[r²SCAN] monoclinic Zr2CuAl2 [C2/m]: interband ε2 (0.5 eV) = 58, interband ε2 (0.75 eV) = 45, interband ε2 (1 eV) = 38, interband ε2 (1.25 eV) = 29, interband ε2 (1.5 eV) = 21, interband ε2 (2 eV) = 14
[r²SCAN] rhombohedral Cs2Li2ZnF6 [R-3m]: electrons per atom (filled shells, Cs 5p) = 5.9, band centre from the valence band top (filled shells, Cs 5p) = -5.19 eV, electrons per atom (filled shells, Zn 3d) = 10, band centre from the valence band top (filled shells, Zn 3d) = -2.34 eV, electrons per atom (filled shells, F 2p) = 5.8, band centre from the valence band top (filled shells, F 2p) = -1.60 eV